Simulation summary

We ran r2SCAN-D4//ωB97X-D3(BJ) on the gas-phase dissociative ionization e⁻ + HfEtCl → HfEt + Cl⁺ + 2 e⁻ (remark: not checked against measurements; the spin-orbit correction may lower a closed shell slightly too much) and found that its thermochemical threshold energy at 0 K is 18.42 eV. When IrF$_2$⁺ formation from gas-phase IrF$_2$Cl (e⁻ + IrF$_2$Cl → IrF$_2$⁺ + Cl + 2e⁻) is calculated with PBE0-D3(BJ)//ωB97X-D3(BJ) (remark: not checked against measurements), the thermochemical threshold energy at 0 K is 13.06 eV. When the gas-phase dissociative ionization e⁻ + InCl3(PMe3) → InCl2(PMe3) + Cl⁺ + 2 e⁻ is calculated with r2SCAN-D4//ωB97X-D3(BJ) (remark: not checked against measurements), the thermochemical threshold energy at 0 K is 17.00 eV. When the electron-impact fragmentation of Si$_2$F$_6$ gas into the cation SiF$_3$SiF$_2$⁺ and the atomic anion F⁻ (parent molecule: hexafluorodisilane) is calculated with B2GP-PLYP-D3(BJ)//ωB97X-D3(BJ) (remark: not checked against measurements), the thermochemical threshold energy at 0 K is 11.64 eV. When the gas-phase dissociative electron attachment e⁻ + AlBr3(NHMe2) → AlBr3⁻ + HNMe2 is calculated with B2GP-PLYP-D3(BJ)//ωB97X-D3(BJ) (remark: not checked against measurements), the thermochemical threshold energy at 0 K is 0.36 eV. We ran CCSD(T)//ωB97X-D3(BJ) on the gas-phase electron-impact dissociative ionization Sb(SH) + e⁻ → SH⁺ + Sb + 2e⁻ (remark: not checked against measurements) and found that its thermochemical threshold energy at 0 K is 12.58 eV. We ran ωB97M-V//ωB97X-D3(BJ) on the gas-phase dissociative electron attachment e⁻ + iPr-amd → (CH3)2CHNCNCH(CH3)2⁻ + CH3 (parent molecule: the neutral radical of the N,N'-diisopropylacetamidinato ligand) (remark: not checked against measurements) and found that its thermochemical threshold energy at 0 K is 1.54 eV. We ran ωB97M-V//ωB97X-D3(BJ) on the gas-phase ion-pair formation e⁻ + Rh(acac)(cod) → Rh(acac)⁻ + cod⁺ + e⁻ (acac: acetylacetonato, cod: 1,5-cyclooctadiene) (remark: not checked against measurements; the double hybrid and the other functionals disagree; a ground state's spin is unsure; spin-contaminated) and found that its thermochemical threshold energy at 0 K is 11.57 eV. We ran B2GP-PLYP-D3(BJ)//ωB97X-D3(BJ) on the gas-phase dissociative electron attachment e⁻ + Nb(NtBu)H3 → Nb(NtBu)H2⁻ + H (remark: not checked against measurements) and found that its thermochemical threshold energy at 0 K is 2.12 eV. We ran ωB97M-V//ωB97X-D3(BJ) on the gas-phase dissociative ionization e⁻ + CH2=CMeCOOMe → CH3C(CH2)CO2 + CH3⁺ + 2 e⁻ (parent molecule: methyl methacrylate) and found that its thermochemical threshold energy at 0 K is 13.50 eV. We ran ωB97M-V//ωB97X-D3(BJ) on dissociative electron attachment to gas-phase TiH yielding H⁻ and Ti (remark: not checked against measurements; a ground state's spin is unsure) and found that its thermochemical threshold energy at 0 K is 1.51 eV. When the gas-phase ion-pair formation e⁻ + IrCp(NH3) → IrCp⁻ + NH3⁺ + e⁻ is calculated with B2GP-PLYP-D3(BJ)//ωB97X-D3(BJ) (remark: not checked against measurements), the thermochemical threshold energy at 0 K is 10.56 eV. We ran r2SCAN-D4//ωB97X-D3(BJ) on dissociative electron attachment to gas-phase LuI yielding I⁻ and Lu (remark: not checked against measurements; an atom's spin-orbit lowering may be too small) and found that its thermochemical threshold energy at 0 K is 0.84 eV. When the gas-phase dissociative ionization e⁻ + CCl2I → CClI + Cl⁺ + 2 e⁻ is calculated with B2GP-PLYP-D3(BJ)//ωB97X-D3(BJ) (remark: not checked against measurements), the thermochemical threshold energy at 0 K is 15.92 eV. We ran B2GP-PLYP-D3(BJ)//ωB97X-D3(BJ) on the gas-phase dissociative electron attachment e⁻ + SnMe → Sn + CH3⁻ (remark: not checked against measurements; an atom's spin-orbit lowering may be too small) and found that its thermochemical threshold energy at 0 K is 2.26 eV. When the gas-phase DEA channel W(CO)$_5$(NH$_3$) + e⁻ → W(CO)$_5$⁻ + NH$_3$ is calculated with ωB97M-V//ωB97X-D3(BJ) (remark: not checked against measurements), the thermochemical threshold energy at 0 K is -0.69 eV. When the gas-phase dissociative ionization e⁻ + AlMe3(CO) → AlMe2(CO) + CH3⁺ + 2 e⁻ is calculated with r2SCAN-D4//ωB97X-D3(BJ) (remark: not checked against measurements), the thermochemical threshold energy at 0 K is 12.76 eV. When the NCC + N⁺ + 2e⁻ channel in the electron ionization of gas-phase C$_2$N$_2$ (parent molecule: cyanogen) is calculated with B2GP-PLYP-D3(BJ)//ωB97X-D3(BJ) (remark: this method's mean absolute error is over its lab check's limit), the thermochemical threshold energy at 0 K is 23.24 eV. We ran CCSD(T)//ωB97X-D3(BJ) on the gas-phase dissociative ionization e⁻ + MoO(NMe2) → Mo(NMe2)⁺ + O + 2 e⁻ (remark: not checked against measurements; some of this molecule's thresholds have a large triples correction) and found that its thermochemical threshold energy at 0 K is 12.90 eV. We ran B2GP-PLYP-D3(BJ)//ωB97X-D3(BJ) on the gas-phase dissociative ionization e⁻ + TiEtCl → TiCl + C2H5⁺ + 2 e⁻ (remark: not checked against measurements) and found that its thermochemical threshold energy at 0 K is 10.62 eV. When the gas-phase dissociative electron attachment e⁻ + ReO2Cl2 → ReO2Cl + Cl⁻ is calculated with PBE0-D3(BJ)//ωB97X-D3(BJ) (remark: not checked against measurements), the thermochemical threshold energy at 0 K is -0.17 eV. When the gas-phase ion-pair formation e⁻ + BaMe → Ba⁺ + CH3⁻ + e⁻ is calculated with ωB97M-V//ωB97X-D3(BJ) (remark: not checked against measurements), the thermochemical threshold energy at 0 K is 6.90 eV. When the gas-phase ion-pair formation e⁻ + Ir(SiH3)(CO)2 → Ir(SiH3)(CO)⁻ + CO⁺ + e⁻ is calculated with PBE0-D3(BJ)//ωB97X-D3(BJ) (remark: not checked against measurements; includes a large, rough spin-orbit shift), the thermochemical threshold energy at 0 K is 14.11 eV. When the gas-phase dissociative electron attachment e⁻ + SeH(SMe) → SeH + SMe⁻ is calculated with r2SCAN-D4//ωB97X-D3(BJ) (remark: not checked against measurements), the thermochemical threshold energy at 0 K is 0.61 eV.